According to DFT (PBEsol), SnInI₃ (C2/m) has an electron effective mass of 0.31 m₀.
According to r2SCAN meta-GGA, Zn₂HgSSe₂ (I4̄m2) has an electron effective mass of 0.09 m₀.
At the MS2 level, ordered Sn₂.₅Si₀.₅N₄ (Pm) shows an electron effective mass of 0.16 m₀.
According to r2SCAN meta-GGA, LuYF₆ (Fm3̄m) has an electron effective mass of 0.64 m₀.